crystal  system  functional  remark  Franck–Condon level for +2 → +1 above the valence band top of 4H-SiC [eV]  E_relax after vertical transition (+2 → +1) [eV]  offset ΔQ of the potential energy minima in the configuration coordinate diagram, +2/+1 [amu^½ Å]
interstitial C near the interfaces of SiO2 on 4H-SiC(0001) and (000-1)  4.5 Å into the amorphous SiO2 from interface 2, the C face, (000-1), of 4H-SiC against SiO2, bonded to 1 O + 1 Si at charge +2, bonded to 1 O + 2 Si at charge -2  HSE06  one site in one model; one charge is only metastable; includes a wider rearrangement of the stack; not converged with the cell's size; this method missed its lab check; includes rebonding  2.95  3.02  8.1